Calculated properties

gas-phase reaction CH3NCHC(CH2)OH → CH2C(OH)CHN + CH3
functional: CCSD(T)//PBE0-D3(BJ)
298 K enthalpy of reaction: 331.0 kJ mol⁻¹

the gas-phase addition MoO2I2 + N2H4 → MoO(NH2NH)(OH)I2
functional: ωB97M-V//ωB97X-D3(BJ)
remark: not checked against measurements
H(products) − H(reactants) at 298 K: -50.6 kJ mol⁻¹
ΔG of reaction at 100 °C and 1 bar: 14.8 kJ mol⁻¹
ΔG of reaction at 200 °C and 1 bar: 32.1 kJ mol⁻¹
ΔG of reaction at 300 °C and 1 bar: 49.1 kJ mol⁻¹
ΔG of reaction at 400 °C and 1 bar: 65.7 kJ mol⁻¹